Calculated properties

Formula & Space group & Method & Remark & ΔH_mix relative to HfTiN2Cl2 (P21/m) and HfTiN2Br2 (P21/m) [meV/atom] \\
\hline
HfTiN2BrCl & Pm & DFT (LDA) & doubtful: it includes the strain energy of another functional's geometry & 1.796 \\